Simulation summary

Formula & Symmetry & Case & Theory & Remark & Result \\
\hline
pyrite-type CdS$_2$ & - & point defect Cl$_{S}$ & r2SCAN with HSE06 band edges & further charges may be stable & FWHM at room temperature of the luminescence from electron capture by a centre of charge 0 0.44 eV \\
orthorhombic Al$_2$Mo$_3$O$_{12}$ & - & point defect Al$_{Mo}$, 8d: 0.15, 0.1, 0.38 & HSE & - & E(-2/-3) - E$_{VBM}$ 4.28 eV; E$_{CBM}$ - E(-2/-3) 1.00 eV \\
scheelite-type YVO$_4$ & - & (001)-oriented surface, outermost layer 2 O, subsurface YV, from the bulk band edges & HSE & - & VBM depth below vacuum 8.31 eV \\
LaGaOS2 & Pbcm & (111) surface, ending in GaS2 over O, from the bulk band edges & HSE & - & VBM depth below vacuum 6.29 eV \\
monoclinic Cu$_2$ZrTe$_3$ & C2/m, no. 12 & point defect Mg$_{Cu}$, 4i site at (0.05, 0, 0.15), under the growth conditions most favorable for the defect & r2SCAN+rVV10 with HSE06 band edges & - & formation energy with the Fermi level at midgap 1.03 eV \\
21R-SiC & - & point defect V$_{C}$, site 3a: 0 0 0.13 & r2SCAN with HSE06 band edges & - & ZPL position for hole capture by a center of charge +1 1.72 eV; structural relaxation energy after a defect of charge +1 captures a hole 0.58 eV; mean phonon energy ħω for hole capture at q = +1 65 meV; S (Huang–Rhys, lower bound) for h⁺ capture at q = +1 8.9; classical nonradiative hole-trapping barrier (defect charge +1 before capture) 0.56 eV; PL peak position for radiative hole capture by the +1 charge state 1.14 eV \\
orthorhombic CoRhAs & Pnma, no. 62 & (100)-oriented surface, outermost layer Rh, subsurface Co & r²SCAN & - & local magnetic moment of the topmost Co atoms 1.32 μB \\
Pr2Pd2In & P4/mbm & (110) surface, ending in half a plane of In over Pr & r²SCAN & - & scalar surface stress ½ Tr f (positive if tensile) 0.8 N/m \\
Pb0.257Ge0.743Te & Fm-3m & random alloy & r2SCAN+rVV10 & The cell didn't keep the structure that is given, since the atoms of one kind of site moved 0.17 Å together, so its values are those of a distorted form & ΔH$_f$ -0.13 eV/atom \\
trigonal Mo$_2$Se$_3$S & P3m1, no. 156 & point defect V$_{Mo}$, 1b site (1/3, 2/3, 0.49) & r2SCAN+rVV10 with HSE06 band edges & - & unpaired-spin count for q = +1 1; unpaired-spin count for q = 0 2; unpaired-spin count for q = -1 3; unpaired-spin count for q = -2 4 \\
monazite-type SrCrO$_4$ & - & (011)-oriented surface, outermost layer O, subsurface O and Sr, from the bulk band edges & HSE & - & electron affinity χ 4.01 eV \\
β-Ga2O3 & C2/m & Be on Ga's site next to Mg on Ga's site & HSE & the host may rearrange around Be_Ga–Mg_Ga(+1) & binding energy of the complex for Fermi level at the host's own trapped hole's level (energy cost of separating the pair) 0.58 eV \\
orthorhombic PtBi$_2$ & - & (100)-oriented surface, outermost layer Bi, subsurface Bi and 2 Pt & r2SCAN+rVV10 & - & outward relaxation of surface Bi atoms relative to the slab center -0.05 angstrom \\
orthorhombic CeBS$_3$ & Pna2$_1$, no. 33 & (010)-oriented surface, outermost layer S, subsurface S & r²SCAN & - & outward relaxation of surface S atoms relative to the slab center 0.05 angstrom \\
orthorhombic YNiSn & Pnma, no. 62 & (101)-oriented surface, outermost layer Y, subsurface YNiSn & r²SCAN & - & surface energy 1.12 J/m2 \\
tetragonal YBiOS$_2$ & P4/nmm, no. 129 & - & r2SCAN+rVV10 & - & E_above_hull 56 meV/atom; atomization energy per atom 5.13 eV/atom; volumetric mass density 5.91 g cm⁻³; ΔH$_f$ (incl. SOC) -1.898 eV/atom \\